Simulation summary

* Sn in place of Al at the 180° domain wall on (11-20) in wurtzite AlN, the armchair inversion boundary, charge +1, one defect per 107 Å² of wall, wall moving held flat: HSE06 on r2SCAN+rVV10 geometries (remark: not checked against measurements; uncorrected for its images' field, which can attract the wall) barrier for the wall to step through the defect (easier direction) 1.905 eV, barrier for the wall to step through the defect (harder direction) 1.905 eV, highest overall climb for the wall to pass the defect (easier direction) 2.130 eV, highest overall climb for the wall to pass the defect (harder direction) 2.130 eV
* tetragonal PbTiO3 with an oxygen vacancy at a 180° domain wall on the (100) plane, epitaxially strained to SrTiO3 (a and b fixed), charge state q = +2, defect at fractional coordinates (0.5, 0.5, 0) of the non-polar parent cell, one defect per 145 Å² of wall, planar wall motion: LDA on r2SCAN+rVV10 geometries (remark: not checked against measurements; uncorrected for its images' field, which can attract the wall; may not be converged with the cell's length) barrier for the wall to step through the defect (easier direction) 0.533 eV, barrier for the wall to step through the defect (harder direction) 0.535 eV, highest overall climb for the wall to pass the defect (easier direction) 1.173 eV, highest overall climb for the wall to pass the defect (harder direction) 1.173 eV